DFT results

## SiO<sub>2</sub>(101) (α-cristobalite, 4.9 single silanols/nm²), band of the O-H stretch of OH bonded to Hf and Si (one mode per cell) at the reacting site before the step O-Hf(OMe)3* + H2O → O-Hf(OH)(OMe)2* + MeOH (earlier: Hf(OMe)4 monomer binds at O-H and loses OMe as MeOH), 1.6 nm² cell
PBEsol results
remark: not checked against measurements
out-of-plane IR intensity per cell: 36 km/mol

## pristine m-ZrO<sub>2</sub>(-111) surface, band of the Hf-O stretch of O bonded to Hf and two Zr (mixed with the skeletal bend at Zr bonded to seven O; one mode per cell) at the reacting site before the step HfCl3* → HfCl2* + Cl* (earlier: HfCl4 dissociates at its bond to Cl), 1.3 nm² cell
r²SCAN+rVV10 results
remark: not checked against measurements
out-of-plane IR intensity per cell: 110 km/mol

## β-Si<sub>3</sub>N<sub>4</sub>(0001) surface terminated with 6.0 NH<sub>2</sub> and 6.0 NH per nm², band of the N-H stretch of weakly hydrogen-bonded NH bonded to two Si (2 modes per cell) at the reacting site before the step Ru(chd)(CO)3 → Ru(chd)(CO)2* + CO (chd = 1,3-cyclohexadiene), 1.5 nm² cell
PBEsol results
remark: not checked against measurements; rough, from few k-points
IR band intensity per simulation cell (sum over both field directions parallel to the surface): 860 km/mol

## clean Mo(110), band of the bend of CH bonded to two C and two Mo (the 7th highest in wavenumber of 7 such; 3 modes per cell) at the reacting site before the step C5H5* + H* → CpH (earlier: CpH dissociates at a bond to H), 1.1 nm² cell
PBEsol results
remark: not checked against measurements
out-of-plane IR intensity per cell: 5.8 km/mol

## bare Ru(0001), band of the bend of CH bonded to two C and Ru (mixed with the C-C stretch of CH bonded to two C and Ru; the 3rd highest in wavenumber of 6 such; 3 modes per cell) at the reacting site after the step RuCp2 → C10H9Ru* + H* (RuCp2 dissociates at a C-H bond of a ring), 1.0 nm² cell
r²SCAN+rVV10 results
remark: not checked against measurements; the product may have lower forms
out-of-plane IR intensity per cell: 0.5 km/mol

## a-InGaZnO<sub>4</sub> (6.9 OH/nm²), band of the bend of OH bonded to Ga (one mode per cell) at the reacting site before the step O-H* + O-Si(SiCl3)Cl2* → (O)2Si(SiCl3)Cl* + HCl (earlier: Si2Cl6 binds at O-H and loses Cl as HCl; SiCl3 = trichlorosilyl), 1.2 nm² cell
PBEsol results
remark: not checked against measurements; one small patch, and a learned potential made the glass; rough, from few k-points
IR band intensity per simulation cell (sum over both field directions parallel to the surface): 97 km/mol

## 2×1-reconstructed (100) face of silicon with one hydrogen atom chemisorbed on every dimer atom, band of the N-C stretch of CH2 bonded to C and N (mixed with the C-C stretch of CH3 bonded to C; the lower in wavenumber of 2 such; one mode per cell) at the reacting site after the step Si-H* + Hf(NEt2)4 → Si-Hf(NEt2)3* + HNEt2, 1.2 nm² cell
r²SCAN+rVV10 results
remark: not checked against measurements; the product may have lower forms
out-of-plane IR intensity per cell: 0.1 km/mol

## zincblende ZnS(110) surface with one H<sub>2</sub>S adsorbed per surface Zn atom and 1/3 of the molecules dissociated to SH + H, band of the scissor of SH2 bonded to Zn (the lower in wavenumber of 2 such; one mode per cell) at the reacting site after the step S-H* + SiMe3(NMe2) → S-SiMe3* + HNMe2, 1.2 nm² cell
PBEsol results
remark: not checked against measurements; the product may have lower forms
out-of-plane IR intensity per cell: 0.0 km/mol

## a-HfO<sub>2</sub> (6.7 OH/nm²), band of the rock of CH3 bonded to Si (the 3rd highest in wavenumber of 3 such; one mode per cell) at the reacting site after the step O-H* + SiMe3(NMe2) → O-SiMe3* + HNMe2, 1.2 nm² cell
PBEsol results
remark: not checked against measurements; one small patch, and a learned potential made the glass; the product may have lower forms; rough, from few k-points
IR band intensity per simulation cell (sum over both field directions parallel to the surface): 1.7 km/mol

## clean Al(111), band of the Al-Mo stretch of Mo bonded to three Al, two Cl and two O (mixed with the motion of the slab's own bonds; one mode per cell) at the reacting site after the step MoO2Cl2 → MoO2Cl* + Cl*, 1.1 nm² cell
r²SCAN+rVV10 results
remark: not checked against measurements; this method's intensities are noisy here, and weak ones by twofold or more; the product may have lower forms; less sure, as it couples to atoms that were held
out-of-plane IR intensity per cell: 0.0 km/mol

## clean (001) surface of Si<sub>0.25</sub>Ge<sub>0.75</sub>, 2×1-reconstructed, band of the antisymmetric Si-H stretch of SiH2 bonded to two Si (one mode per cell) at the reacting site after the step Si2H6(g) → Si2H5* + H* (at the two atoms of one dimer (bare Si and bare Si)), 2.5 nm² cell
r²SCAN+rVV10 results
remark: not checked against measurements; the product may have lower forms
out-of-plane IR intensity per cell: 0.1 km/mol

## bare Ir(111), band of the rock of CH3 bonded to Al and Ir (the higher in wavenumber of 2 such; one mode per cell) at the reacting site before the step Cl* + AlMe2* → AlMe2Cl (earlier: AlMe2Cl monomer dissociates at its bond to Cl), 1.0 nm² cell
r²SCAN+rVV10 results
remark: not checked against measurements
out-of-plane IR intensity per cell: 0.1 km/mol

## AlN(0001) with 0.75 ML OH and 0.25 ML H<sub>2</sub>O on the top-layer Al atoms, band of the O-H stretch of weakly hydrogen-bonded OH bonded to Al (the lower in wavenumber of 2 such; 6 modes per cell), 1.0 nm² cell
r²SCAN+rVV10 results
remark: not checked against measurements; the slab has an unscreened polarization field; noisy force constants
out-of-plane IR intensity per cell: 48 km/mol

## OH-terminated α-Al<sub>2</sub>O<sub>3</sub>(0001) with 15.3 bridging OH nm⁻², band of the bend of CH bonded to two C (mixed with the bend of CH bonded to two C and Hf; the 7th highest in wavenumber of 7 such; one mode per cell) at the reacting site after the step O-H* + Hf(MeCp)2Me(OMe) → O-Hf(MeCp)2(OMe)* + CH4, 1.4 nm² cell
r²SCAN+rVV10 results
remark: not checked against measurements; the product may have lower forms
out-of-plane IR intensity per cell: 0.0 km/mol

## clean Ni(111), band of the Ni-O stretch of O bonded to Mo and Ni (2 modes per cell) at the reacting site after the step MoO2Cl2 → MoO2Cl* + Cl*, 0.8 nm² cell
PBEsol results
remark: not checked against measurements; the product may have lower forms
out-of-plane IR intensity per cell: 0.6 km/mol

## clean Rh(111), band of the bend of CH bonded to two C and Rh (the 2nd highest in wavenumber of 6 such; one mode per cell) at the reacting site after the step RuCp2 → Ru(C5H5)* + C5H5*, 1.0 nm² cell
rev-vdW-DF2 results
remark: not checked against measurements; the product may have lower forms
out-of-plane IR intensity per cell: 0.0 km/mol